DFT results

NiCu$_{5}$ in P$\bar{6}$m2
functional: r2SCAN meta-GGA
ρλ along the c-axis: 11.17 10⁻¹⁶ Ω m²

Ge$_{3}$Se$_{5}$O in P1
functional: DFT (PBEsol)
B$_{0}$: 25 GPa